First-principles data

* In$_2$AlN$_3$ [P3m1, trigonal], (0001) biaxial strain, ε = -1%: PET-MAD-S 1.6 (machine-learned potential) mean lattice thermal conductivity at 300 K 60.12 W/(m K), lattice thermal conductivity across the c axis at 300 K 66.40 W/(m K), lattice thermal conductivity along the c axis at 300 K 47.56 W/(m K), mean lattice thermal conductivity at 300 K with a single isotope of each element 60.55 W/(m K)
* Sc$_3$In$_2$GaN$_6$ [P3m1, trigonal]: PET-MAD-S 1.6 (machine-learned potential) bulk modulus 139 GPa
* MoCoRh$_5$In [Pmmm, orthorhombic]: PET-OMat-S (machine-learned potential) volume 14.5 Å³ per atom
* RhCo$_7$ [Fm$\bar{3}$m, cubic], keeping the RhCu$_7$ lattice: PET-OMat-S (machine-learned potential) (remark: without LO-TO splitting) highest zone-center phonon 224 cm⁻¹
* ZrS3 [P21/m], +1.5% uniaxial strain along [010]: r2SCAN+D3(BJ) longest distance from Zr to its first shell of neighbours 2.719 Å, mean transverse strain -0.383 %
* Mn$_3$FeB$_4$ [Pm, monoclinic]: PBEsol+DMFT largest lasting moment of a d shell in the paramagnet 1.293 μB, largest instantaneous moment of a d shell 2.261 μB, mass enhancement of the quasiparticles 2.783
* fluorite-type CoSi$_2$ [Fm$\bar{3}$m, cubic], -2% [111] uniaxial strain: GFN1-xTB (tight binding) energy relative to the unstrained cell 2.808 meV/atom, uniaxial stress, positive in tension -3.310 GPa
* HfTi$_2$SiC$_4$ [P3m1, trigonal], (0001) biaxial strain, ε = -0.8%: GGA-PBEsol energy relative to the unstrained cell 1.229 meV/atom, mean in-plane stress, positive in tension -1.947 GPa
* CdZn$_3$Se$_2$Te$_2$ [Pm, monoclinic]: PET-MAD-S 1.6 (machine-learned potential) lowest optical phonon at the zone centre (negative if imaginary) 43.27 cm⁻¹
* CuCo$_3$Pt$_2$ [P2/m, monoclinic]: GGA-PBEsol magnetic moment 0.98 μB per atom
* Mn$_3$Mo [Immm, orthorhombic]: GGA-PBEsol Poisson's ratio (Hill average) 0.360, longitudinal speed of sound in a polycrystal 6.223 km/s, transverse speed of sound in a polycrystal 2.908 km/s, elastic Debye temperature 426.6 K
* MgSn$_2$ZnSe$_4$ [P$\bar{4}$2m, tetragonal]: HSEsol volume 29.9 Å³ per atom
* Al$_3$NPAs [P3m1, trigonal]: r2SCAN+D4 volume 17.4 Å³ per atom
* Ba3SiSe5 [I4/mcm]: DD-RSH-CAM+SOC theoretical band gap 2.88 eV; vs experiment: Ba3SiSe5 (orthorhombic, Pnma): band gap = 2.58 eV
* tetragonal Ba1 Ge1 Pd1 Si2 [I4mm]: mBEEF volume 20.3 Å³ per atom
* Ti$_4$SnGeAs$_2$Te$_4$ [I$\bar{4}$2m, tetragonal], P = 6 GPa: rVV10 lowest optical phonon at the zone centre (negative if imaginary) 66.78 cm⁻¹
* VMo [Pm-3m]: GGA-PBEsol density of states within about 0.2 eV of the Fermi level 0.654 states/eV per atom, mean Fermi velocity 6.901 10⁵ m/s, shear modulus (Hill average) 75.74 GPa, Young's modulus (Hill average) 206.0 GPa, elastic constant C11 413.0 GPa, elastic constant C12 160.2 GPa
* MgCdHgTe$_3$ [P$\bar{4}$m2, tetragonal]: PET-OMAD-S (machine-learned potential) formation energy -0.44 eV per atom
* LaLu$_2$In$_3$ [P4/mmm, tetragonal]: HSE06 density of states within about 0.2 eV of the Fermi level 0.471 states/eV per atom, shear modulus (Hill average) 29.06 GPa, Young's modulus (Hill average) 74.72 GPa, elastic constant C11 73.21 GPa, elastic constant C12 52.81 GPa, elastic constant C13 47.24 GPa
* Cu$_2$AgZn [Pm, monoclinic]: r²SCAN (remark: without LO-TO splitting) highest zone-center phonon 222 cm⁻¹
* MgCdZn$_2$S$_4$ [Cm, monoclinic]: HSE06 formation energy -1.06 eV per atom
* MgZn3Se2Te2 [Cm]: r²SCAN theoretical band gap 1.48 eV
* BiSb$_3$STe$_5$ [Pm, monoclinic], +2.4% [001] uniaxial strain: HSE06+D3(BJ) theoretical band gap 0.66 eV
* Cs2BiSbN2 [Cm]: LDA density of states within about 0.4 eV of the Fermi level 0.644 states/eV per atom